Compound  Symmetry  Case  Method  Result
tetragonal Fe-Co-Pt-Ni compound Fe2CoPt2Ni  P4mm, #99  -  MACE-MPA-0 (machine-learned potential)  volume 13.2 Å³ per atom
monoclinic scandium bismuth oxide (ScBiO3)  Cc, #9  biaxial ε_∥ = -3%, (001) plane  GAM  theoretical band gap 2.72 eV
monoclinic palladium aluminum telluride (PdAlTe4)  C2/m, #12  biaxial ε_∥ = -0.8%, (001) plane  HSE  theoretical band gap 0.00 eV
K2Li2ThS4  C2/m  -  optB86b-vdW  energy of formation -1.73 eV per atom